Computed values

At the SOGGA level, NaCsO2Cl (Cm) shows a N(E) within ~0.2 eV of E_F of 1.556 states/eV per atom.

According to LDA (VWN), Ta2Nb2TiN5 (P3m1) has a N(E) within ~0.2 eV of E_F of 0.301 states/eV per atom.

According to HISS+SOC, LaSi2 (P63mc) has a N(E) within ~0.2 eV of E_F of 0.417 states/eV per atom.

According to HSEsol, B2 ZrCo (Pm-3m) (remark: not the ground state) has a N(E) within ~0.2 eV of E_F of 0.366 states/eV per atom, an electron spin polarization in an energy window around E_F of 44.59 % and a maximum local spin moment of 1.713 μ_B.